{"formula": "SrNbCN", "sg": "Pmmn", "xc": "DFT (r2SCAN)", "magnetic moment per atom [μB per atom]": 0.00}
{"formula": "V17Si40", "sg": "P1", "xc": "DFT (r2SCAN)", "remark": "the magnetic order is undecided", "magnetic moment per atom [μB per atom]": 0.03}
{"formula": "MnHfTe", "sg": "P4/nmm", "xc": "DFT (r2SCAN)", "remark": "the magnetic order is undecided", "magnetic moment per atom [μB per atom]": 0.95}
{"formula": "ScSeS", "sg": "Pnma", "xc": "r2SCAN+rVV10", "magnetic moment per atom [μB per atom]": 0.00}
{"formula": "K6Li4Ba5Mg5H30", "sg": "P1", "xc": "DFT (r2SCAN)", "magnetic moment per atom [μB per atom]": 0.00}
{"formula": "CdAl2B3", "sg": "P-3m1", "xc": "DFT (r2SCAN)", "magnetic moment per atom [μB per atom]": 0.00}
{"formula": "Mo3Ge2N2", "sg": "P-6m2", "xc": "DFT (r2SCAN)", "magnetic moment per atom [μB per atom]": 0.00}
{"formula": "OsSeS", "sg": "Pca21", "xc": "HSEsol", "magnetic moment per atom [μB per atom]": 0.00}
{"formula": "In8Ga24BiP31", "sg": "Cm", "xc": "r2SCANh", "magnetic moment per atom [μB per atom]": 0.00}
{"formula": "Pb2TiOF6", "sg": "C2/m", "xc": "DFT (r2SCAN)", "magnetic moment per atom [μB per atom]": 0.00}
{"formula": "NaYSnO4", "sg": "Pnma", "xc": "r2SCAN+rVV10", "magnetic moment per atom [μB per atom]": 0.00}
{"formula": "κ-Ga2O3", "xc": "DFT (r2SCAN)", "magnetic moment per atom [μB per atom]": 0.00}